Task: estimate the DFT-r2SCAN result for LaV2Al20 (Fd-3m, No. 227).
Answer: C11 180 GPa, C12 57.3 GPa and C44 71.7 GPa

Task: estimate the r2SCAN+U result for Ba2HfVO6 (I4/mmm).
Answer: 2p orbital population per O atom (occupied states) 5.1 and O 2p-band center vs. VBM (occupied states) -3.07 eV

Q: What does DFT-r2SCAN give for YRu2BC (Cmcm)?
A: The bare conduction-electron plasma energy E_p is 3.84 eV, the minimum principal-axis bare plasma energy ħω_p,min is 2.84 eV, the position of the lowest plasmon resonance is 17.69 eV, the α_s (opaque sample) is 41 %, the fraction of daylight transmitted by a 10-nm-thick film is 21 % and the energy width ΔE of the hyperbolic window is 0.00 eV.

Task: estimate the r2SCAN shifted to the HSE06 gap result for SrMgAmRuO6 (Pc, No. 7).
Answer: long-wavelength refractive index 2.57, ε_∞ 6.58, optical constant n at 589 nm 3.06, optical anisotropy Δn in the long-wavelength limit 0.046, refractive-index anisotropy at 589 nm 0.442 and absorption threshold for vertical transitions at α = 1 μm⁻¹ 1.58 eV